According to r2SCAN+rVV10 with HSE06 band edges, a film of hexagonal Zr₅Al₃C(101̄0) on orthorhombic LaAsTe(001) (remark: this method failed a lab check: a barrier's change between two metals on one substrate) has an electron barrier of -0.12 eV and a hole barrier of 0.58 eV.